Simulation summary

gas-phase ligand exchange between SnH2(CH3)2 and BH3 to form SnH3(CH3) and BH2CH3 by ωB97X-D3(BJ) → Sn-H distance (new bond in the first product) 1.71 Å, Sn-H Mayer bond order (new bond in the first product) 0.95, Hirshfeld charge on the Sn in the first product 0.39 e, B-C distance (new bond in the second product) 1.56 Å, B-C Mayer bond order (new bond in the second product) 1.16, Hirshfeld charge on the B in the second product 0.18 e